DFT results

When Pt3Se4Te2 (P3m1) is calculated with HSE06+D3(BJ), the D(E) averaged from about 0.2 eV below to about 0.2 eV above E_F is 0.234 states/eV per atom.